Computed values

| formula | symmetry | system | method | remark | ionization energy [eV] | experimental value |
|---|---|---|---|---|---|---|
| Sr$_{2}$HfSnO$_{6}$ (100) surface | I4/m | 11.3 Å thick film | LDA | - | 6.38 | - |
| α-quartz GeO2 | P3221 | (0001) surface, 7.7 Å film | GGA-PBEsol | - | 8.25 | - |
| WZ AlAs (10$\bar{1}$0) surface | - | 17.4 Å thick film | GGA-PBEsol | - | 5.35 | AlAs (F-43m): ionisation energy 6 eV |
| InGa4AlN6 | Cm | (010) surface, 9.8 Å film | GGA-PBE | - | 6.02 | - |
| Li$_{2}$HfF$_{6}$ (10$\bar{1}$0) surface | P$\bar{3}$1m | 4.3 Å thick film | GGA-PBE | - | 8.51 | - |
| HfSSe | P3m1 | two-dimensional crystal, 3L | optB88-vdW | doubtful | 6.04 | - |
| Zn4Se2TeS | I-42m | (100) surface, 14.2 Å film | LDA | - | 4.97 | - |
| 2H-SnS2 | P-3m1 | sheet, 1 layer | LDA | - | 6.91 | SnS2 (P-3m1): ionisation energy 6.44 eV (single crystal, 300 K, slight surface contamination, possible band bending, XPS) |
| WMoTe$_{2}$S$_{2}$ | - | two-dimensional crystal | HSE06 | - | 5.33 | - |
| BiPO$_{4}$ (001) surface | Cmcm | 3.6 Å thick film | r²SCAN | - | 7.38 | - |
| GeC | - | neutral C-on-Ge antisite defect (C$_{Ge}$) in a sheet, cell size N$_{atoms}$ = 32 | RPBE+D3 | - | 4.73 | - |
| hexagonal H$_{2}$CdO$_{2}$ | - | two-dimensional crystal, 4L | PBEsol+D3(BJ) | - | 4.16 | - |